Calculated properties

reaction Rh(EtCp)(chd)(g) + 26 HCOOH(g) → Rh(s) + 39 CO(g) + 43/2 H2(g) + 13 H2O(g), chd: 1,3-cyclohexadiene
functional: rev-vdW-DF2
remark: this method missed its lab check, putting depositions too far uphill
electronic reaction energy: 42.44 eV
reaction free energy with each gas at 1 bar (200 °C): 4.28 eV
reaction free energy with each gas at 1 bar (300 °C): -2.30 eV
reaction free energy with each gas at 1 bar (400 °C): -8.90 eV

aluminum and tantalum co-doped Hf0.5Zr0.5O2, monoclinic P21/c polymorph, 6.25% and 6.25% of cation sites respectively, film constrained in plane to the (001) net of the polar phase, biaxially strained by +2%, own lowest-energy orientation, alloy modeled by one Hf14Zr14Al2Ta2O64 SQS
functional: r²SCAN
remark: not checked against measurements
shortest edge of the pseudocubic cell: 5.104 Å
middle edge of the pseudocubic cell: 5.110 Å
longest edge of the pseudocubic cell: 5.379 Å

pristine Co(0001), reaction Ru(EtCp)2 → Ru(EtCp)* + EtCp* (Ru(EtCp)2 = bis(ethylcyclopentadienyl)ruthenium) at a full inhibitor layer of acetylacetone (enol) (bound by Hacac → C5H7O2* + ½ H2; 2.7 per nm²), cell footprint 1.47 nm², gas pressure set to 10 Pa
functional: transition-state theory on rev-vdW-DF2//r2SCAN+rVV10
remark: not checked against measurements; from a constrained structure, not a true saddle; with estimated vibrations
log10 of the rate constant of the reaction from the adsorbed state in s⁻¹ (250 °C): -35.1

Cl/Si0.5Ge0.5(100)-(2×1) (one Cl per dimer atom) + 19.6 O(ads) per nm², simulation cell with a 1.23 nm² cross-section parallel to the surface
functional: r2SCAN+rVV10
remark: a rebuilt layer, which a real surface needn't reach; one random arrangement of the alloy
mean Bader charge before the modification (lifted surface Ge bonded to 1 O of the added atoms): 0.04 e
mean Bader charge after the modification (lifted surface Ge bonded to 1 O of the added atoms): 1.20 e

OH- and H-passivated Si(100)-2×1 (one of each per dimer, OH lining one side of the row and H the other), Al atom (bonded to 3 Cl, and to O of the surface) of intact adsorbed AlCl3, adsorbed at a surface density of 0.85 × 10¹⁴ per cm²
functional: HSE06 ΔSCF on r2SCAN+rVV10 geometries
remark: not checked against measurements
core-level Al 2p3/2 binding-energy shift (relative to Al bonded to 3 Cl in gaseous AlCl3): -3.00 eV

amorphous InGaZnO4, In atom (neighbours O at 2.08, 2.09, 2.17, 2.22, 2.25 and 2.29 Å; nearest metal Zn at 3.13 Å; 5.13 Å from the defect) at interstitial H (charge 0; as H on metal; nearest metals Zn at 1.7 Å, Zn at 1.7 Å, Ga at 3.1 Å, Ga at 3.2 Å and Zn at 3.4 Å)
functional: LAK on r2SCAN geometries
remark: a learned potential made the glass; the structure isn't a minimum in HSE06; this form is never the stable one in HSE06
net s spin on the atom (in its PAW sphere): -0.001 electrons
net p spin on the atom (in its PAW sphere): -0.001 electrons
net d spin on the atom (in its PAW sphere): 0.001 electrons

clean (110)-oriented RuAl surface, Zn atom (bonded to 2 C, and to 2 Al and 2 Ru of the surface) of intact adsorbed ZnEt2, adsorbed at a surface density of 1.00 × 10¹⁴ per cm²
functional: r2SCAN on r2SCAN+rVV10 geometries
remark: at best metastable, as a reacted form is lower
Bader charge of Zn (ground state): 0.42 e
Bader charge of Zn (with the core hole, counting its charge): 0.67 e
adsorbate's gain of Bader electrons with the core hole (which overstates the charge transfer): 0.82

O-precovered Ru(0001) (0.25 ML, hcp sites, 2×2), C atom (in C3H9Si; bonded to 3 H and Si; one of 3 alike) of reacted SiHMe3 (split into C3H9Si (on O) and H (on Ru)), adsorbed at a surface density of 0.99 × 10¹⁴ per cm²
functional: PBEsol ΔSCF on r2SCAN+rVV10 geometries
remark: its lab check passed, but had no case like this; other products may be lower; the hole is probably overscreened in this small cell
core-level C 1s binding energy (from the Fermi level, calibrated to one measured line): 284.10 eV

wurtzite-structure (B4) CoO(0001) with 5.7 bridging OH per nm², standing in for the native oxide of cobalt, reaction Ru(EtCp)2 → Ru(EtCp)* + EtCp* (Ru(EtCp)2 = bis(ethylcyclopentadienyl)ruthenium), cell footprint 1.40 nm²
functional: r2SCAN+rVV10
remark: not checked against measurements
reaction energy (from the separated reactants to the adsorbed products, with the surface annealed): 0.62 eV

aqueous reaction of H2SO4 with Si(NH2)3–N(SiH3)2 (a molecular model of silicon nitride) to cleave the Si–N linkage, 3 more waters included explicitly, 1 mol dm⁻³ etchant with its components already associated, proceeds associatively
functional: B3LYP-D4/C-PCM
remark: this method missed its lab check; probably overstates the barrier, as another protonated group would leave first; ωB97M-V's Si-N barriers are far below those from measured etch rates
Gibbs energy rise at 25 °C (between the two points that set ωB97M-V's barrier): 75.8 kJ/mol

N occupying the oxygen site in a-Ga2O3, defect charge 0, three N–Ga bonds of 1.88, 1.94 and 1.99 Å
functional: r²SCAN
remark: a learned potential made the glass
Bader charge of that N: -1.18 e

the gas-phase dissociative electron attachment e⁻ + As(OH)3 → As(OH)2⁻ + OH
functional: PBE0-D3(BJ)//ωB97X-D3(BJ)
remark: not checked against measurements
thermochemical threshold energy at 0 K: 3.08 eV

rhodium cluster (n = 3) on a bare theta-phase TaN(0001) substrate with an tantalum-terminated surface, energetically preferred flat adsorption geometry
functional: PBEsol
shortest Rh-Rh distance within the cluster: 2.89 Å
shortest distance to a surface Ta atom: 2.46 Å
net Bader charge on the cluster: -2.30 e
net Hirshfeld spin moment on the cluster: 0.0 μB
adhesion energy against the free cluster frozen in this shape (positive if bound): 18.66 eV

α-Al2O3 (R-3c), interstitial N, charge -1, atom: O with 1 N at 1.50 Å and 2 Al at 1.81 to 1.88 Å, 1.5 Å from the defect
functional: r2SCAN ΔSCF
remark: such values missed their lab check
core-level O 1s binding-energy shift (relative to the perfect crystal): -0.81 eV
initial-state part of the O 1s shift (relative to the perfect crystal): -0.59 eV
final-state (screening) part of the O 1s shift (relative to the perfect crystal): -0.22 eV

SiCl3OSiCl2⁺ (rearranged) + Cl + 2e⁻ channel in the electron ionization of gas-phase (SiCl3)2O, parent molecule: hexachlorodisiloxane
functional: PBE0-D3(BJ)//ωB97X-D3(BJ)
remark: not checked against measurements
thermochemical threshold energy at 0 K: 11.87 eV

Si(OSiH3)(OH)F-OSiH3 (solvent: water), prior to attack on the bond marked by the dash
functional: ωB97M-V/SMD//B3LYP-D4
Si-O Wiberg bond order (bond to the leaving group): 0.75
intrinsic atomic orbital charge on the central Si: 2.02 e
intrinsic atomic orbital charge on the leaving O: -1.02 e
HOMO energy: -11.228 eV
LUMO energy (may be a diffuse state): 0.647 eV